Simulation summary

Within PBEsol on HSE06 geometries, a beryllium atom occupying a carbon lattice site in 4H-carborundum (4H polytype, charge +3, spin 1/2, on the quasi-cubic site of C, about C1 symmetry, nucleus: C with 1 Be at 1.83 Å and 4 Si at 1.89 to 1.95 Å, 4.94 Å from the atom with the most spin) is found to have an isotropic ¹³C hyperfine coupling a of 31.9 MHz, an axial ¹³C hyperfine coupling b (A∥ = a + 2b) of 6.02 MHz and a net spin on the atom (in its Voronoi cell) of 0.065 electrons.

Sb on C's site in C [Fd-3m] (charge 0, spin 1/2, about C3v symmetry, nucleus: C with 3 C at 1.51 Å and 1 Sb at 1.89 Å, 1.89 Å from the atom with the most spin) was studied in PBEsol on HSE06 geometries (remark: the cell is far too small for this state), where its isotropic ¹³C hyperfine coupling a equals 40.3 MHz, its axial ¹³C hyperfine coupling b (A∥ = a + 2b) equals 0.72 MHz and its net spin on the atom (in its Voronoi cell) equals 0.014 electrons.

A carbon atom occupying a nitrogen lattice site neighboring a gallium atom occupying an aluminum lattice site in w-aluminium nitride (charge +1, spin 1, about C1 symmetry, nucleus: C with 3 Al at 1.98 to 2.15 Å and 1 Ga at 2.00 Å, part of the defect and with the most spin) was studied in PBEsol on HSE06 geometries, where its isotropic ¹³C hyperfine coupling a equals 26.0 MHz, its axial ¹³C hyperfine coupling b (A∥ = a + 2b) equals -23.9 MHz and its net spin on the atom (in its Voronoi cell) equals 1.037 electrons.

A carbon atom occupying a boron lattice site neighboring the hydrogen interstitial in boron nitride (BN) [No. 216] (charge -1, spin 1/2, about Cs symmetry, nucleus: C with 1 H at 1.03 Å and 2 N at 1.44 Å, part of the defect and with the most spin) was studied in PBEsol on HSE06 geometries (remark: this charge is never the stable one), where its isotropic ¹³C hyperfine coupling a equals 461 MHz, its axial ¹³C hyperfine coupling b (A∥ = a + 2b) equals 31.6 MHz and its net spin on the atom (in its Voronoi cell) equals 0.340 electrons.

A carbon atom occupying an oxygen lattice site neighboring the potassium interstitial in α-quartz silicon dioxide (charge 0, spin 1/2, about C1 symmetry, nucleus: C with 3 Si at 1.82 to 1.84 Å, part of the defect and with the most spin) was studied in DD-PBE0 on HSE06 geometries, where its isotropic ¹³C hyperfine coupling a equals 69.9 MHz, its axial ¹³C hyperfine coupling b (A∥ = a + 2b) equals 69.1 MHz and its net spin on the atom (in its Voronoi cell) equals 0.837 electrons.

Within r2SCAN on HSE06 geometries, a carbon atom occupying an oxygen lattice site neighboring a lanthanum atom occupying an aluminum lattice site in alpha-aluminium oxide (charge +1, spin 1/2, about C1 symmetry, nucleus: C with 1 O at 1.45 Å, 3 Al at 1.94 to 2.26 Å and 1 La at 2.38 Å, part of the defect and with the most spin) (remark: this charge is never the stable one; in a test radical the isotropic part was over 25% off the all-electron value) is found to have an isotropic ¹³C hyperfine coupling a of 109 MHz and an axial ¹³C hyperfine coupling b (A∥ = a + 2b) of 65.2 MHz.